gas-phase reaction Ca(thd)2 → Ca(thd) + thd, thd: 2,2,6,6-tetramethyl-3,5-heptanedionato by PBE0-D3(BJ) (remark: not checked against measurements) → DH_298 (bond dissociation enthalpy) 509.9 kJ/mol, reaction entropy at 298 K and 1 bar 225 J/(mol K)